DFT results

Q: What does rigid-ion Morse (force field) give for GeO8Si2Sn in Pm?
A: The highest zone-centre vibration of the computed cell is 968.7 cm⁻¹.